Simulation summary

Calculations on W at the Si position (W(Si)) (site 2 of 2) in silicon diselenide in P2₁/c (1 of 8 replaced) with HISS (remark: doubtful) yield a computed maximum gap around the Fermi energy of 1.601 eV. In experiments on undoped SiSe2 (phase not stated), the band gap is 2.4 eV.

Calculations on Ir substituting for In (site 2 of 2) in γ-InSe in R3m (1 in 14) with GW (G0W0@r2SCAN) yield a computed maximum gap around the Fermi energy of 1.005 eV and a computed highest occupied to lowest unoccupied eigenvalue gap of 1.005 eV. When undoped InSe (γ, R3m) is measured, the band gap is 1.29 eV.